Calculated properties

1. trigonal Mg3Zn5O8 in P3m1, trigonal, uniaxial ε_[1-100] = +3%, ε⊥ = 0: rigid-ion Morse (force field) E_strained − E_unstrained 6.324 meV atom⁻¹, σ (uniaxial, tension positive) 5.654 GPa
2. hexagonal Na2WSe4 in P-62m, hexagonal: MACE-MPA-0 (machine-learned potential) formation energy per atom -0.52 eV atom⁻¹